DFT results

Task: estimate the PBEsol result for BaMgPtO3 in C2/m (remark: doubtful).
Answer: hole eff. mass (directional harmonic avg.) 2.998 m_e

Q: What does PBEsol give for Y2SiMoO8 in I-4 (remark: doubtful: the cell is unstable against strain in DFT)?
A: The C11 is 239.8 GPa, the C12 is 173.9 GPa, the C13 is 99.24 GPa, the C33 is 240.6 GPa and the C44 is 14.88 GPa.

Task: estimate the rigid-ion Morse (force field) result for TiGeSi2O8 in Immm (+1.6% (001) biaxial strain).
Answer: average volume per atom 9.3 Å^3/atom

Q: What does PBEsol give for NbRu3Si4 in R3 (using the NbCo3Si4 cell parameters) (remark: without LO-TO splitting)?
A: The highest-frequency Γ mode without LO–TO splitting is 513 cm^-1.

Task: estimate the HSE06 result for Au3Sn6BiSb2 in C2/m (under uniaxial strain of +1.5% in the [001] direction).
Answer: average volume per atom 26.1 Å^3/atom

Task: estimate the LDA result for RbVBr3 in P63/mmc (remark: not the ground state).
Answer: net magnetization 0.60 μB/atom

Task: estimate the PBEsol result for chalcopyrite cadmium germanium phosphide.
Answer: ΔE_f -0.09 eV per atom
Experimentally, it has a formation enthalpy of -97.2 kJ/mol.

Q: What does PBEsol give for Rb2TeS2 in Cmc2_1?
A: The incompressibility is 19 GPa.